[r2SCAN meta-GGA] Ba₃Ir₂O₉ (R3̄c, #167): elongation of the equilibrium shape = 1, flatness of the equilibrium shape = 1.26, share of the equilibrium shape on its main form of face = 65 %, mean surface energy of the equilibrium shape = 0.56 J/m², formation energy of a 5 nm particle = -1.843 eV per atom, sphericity of the equilibrium shape = 0.89
[r2SCAN+rVV10] HgTe (P3₂21, #154): elongation of the equilibrium shape = 1.19, flatness of the equilibrium shape = 1, share of the equilibrium shape on its main form of face = 40 %, mean surface energy of the equilibrium shape = 0.32 J/m², formation energy of a 5 nm particle = -0.075 eV per atom, sphericity of the equilibrium shape = 0.94
[r2SCAN meta-GGA] orthorhombic perovskite AgNbO₃ (Pbcm, #57) (remark: with most of the surface rearranged): elongation of the equilibrium shape = 1.03, flatness of the equilibrium shape = 1.24, share of the equilibrium shape on its main form of face = 30 %, mean surface energy of the equilibrium shape = 0.80 J/m², formation energy of a 5 nm particle = -1.999 eV per atom
[r2SCAN+rVV10] S₁₂Se₂Zr₇ (P3̄, #147): elongation of the equilibrium shape = 1, formation energy of a 5 nm particle = -1.608 eV per atom
[r2SCAN meta-GGA] Mo₃W (Fm3̄m, #225): elongation of the equilibrium shape = 1, flatness of the equilibrium shape = 1, share of the equilibrium shape on its main form of face = 48 %, mean surface energy of the equilibrium shape = 3.25 J/m², formation energy of a 5 nm particle = 0.392 eV per atom, sphericity of the equilibrium shape = 0.97
[r2SCAN meta-GGA] KO₅PdRbTe (P2₁/m, #11) (remark: with most of the surface rearranged): elongation of the equilibrium shape = 2.14, flatness of the equilibrium shape = 1.52, share of the equilibrium shape on its main form of face = 44 %, mean surface energy of the equilibrium shape = 0.55 J/m², formation energy of a 5 nm particle = -1.251 eV per atom, sphericity of the equilibrium shape = 0.80
[r2SCAN meta-GGA] Ba₂Nb₂O₁₀TaTl (Pmma, #51): elongation of the equilibrium shape = 1.13, flatness of the equilibrium shape = 4.12, share of the equilibrium shape on its main form of face = 70 %, mean surface energy of the equilibrium shape = 0.42 J/m², formation energy of a 5 nm particle = -2.876 eV per atom, sphericity of the equilibrium shape = 0.64
[r2SCAN+rVV10] roquesite (CuInS₂): elongation of the equilibrium shape = 1.19, flatness of the equilibrium shape = 1, share of the equilibrium shape on its main form of face = 40 %, mean surface energy of the equilibrium shape = 0.69 J/m², formation energy of a 5 nm particle = -0.517 eV per atom, sphericity of the equilibrium shape = 0.93
[r2SCAN+rVV10] Ag₂HgSnTe₄ (I4̄2m, #121) (remark: with most of the surface rearranged): elongation of the equilibrium shape = 1, flatness of the equilibrium shape = 1.14, share of the equilibrium shape on its main form of face = 49 %, mean surface energy of the equilibrium shape = 0.36 J/m², formation energy of a 5 nm particle = -0.044 eV per atom, sphericity of the equilibrium shape = 0.93
[r2SCAN+rVV10] Sc₅Se₄Si (I4/m, #87): elongation of the equilibrium shape = 1, flatness of the equilibrium shape = 1, mean surface energy of the equilibrium shape = 0.80 J/m², formation energy of a 5 nm particle = -1.548 eV per atom, sphericity of the equilibrium shape = 0.84, share of the equilibrium shape on {001} = 35 %
[r2SCAN meta-GGA] CuOsO4 (P2/c): elongation of the equilibrium shape = 1.54, flatness of the equilibrium shape = 1.07, share of the equilibrium shape on its main form of face = 28 %, mean surface energy of the equilibrium shape = 0.56 J/m², formation energy of a 5 nm particle = -0.916 eV per atom
[r2SCAN+rVV10] GeSc₂Te₄ (C2/m, #12): elongation of the equilibrium shape = 1.13, flatness of the equilibrium shape = 1.9, share of the equilibrium shape on its main form of face = 44 %, mean surface energy of the equilibrium shape = 0.38 J/m², formation energy of a 5 nm particle = -0.896 eV per atom, sphericity of the equilibrium shape = 0.82
[r2SCAN meta-GGA] CSb₃Zr₅ (Pnma, #62): elongation of the equilibrium shape = 1.3, flatness of the equilibrium shape = 2.15, share of the equilibrium shape on its main form of face = 51 %, mean surface energy of the equilibrium shape = 0.63 J/m², formation energy of a 5 nm particle = -0.526 eV per atom, sphericity of the equilibrium shape = 0.79
[r2SCAN meta-GGA] KO₄YZr (Pmmn, #59) (remark: with most of the surface rearranged): elongation of the equilibrium shape = 1.11, flatness of the equilibrium shape = 2.72, share of the equilibrium shape on its main form of face = 55 %, mean surface energy of the equilibrium shape = 0.57 J/m², formation energy of a 5 nm particle = -3.192 eV per atom, sphericity of the equilibrium shape = 0.77
[r2SCAN+rVV10] Ga₂O₆Sr₃ (I4/mmm, #139): elongation of the equilibrium shape = 1, flatness of the equilibrium shape = 1.14, share of the equilibrium shape on its main form of face = 35 %, mean surface energy of the equilibrium shape = 1.09 J/m², formation energy of a 5 nm particle = -2.599 eV per atom, sphericity of the equilibrium shape = 0.92
[r2SCAN meta-GGA] Hf₅N₈Sc₃ (R3̄m, #166): elongation of the equilibrium shape = 1, flatness of the equilibrium shape = 1, mean surface energy of the equilibrium shape = 1.60 J/m², formation energy of a 5 nm particle = -1.891 eV per atom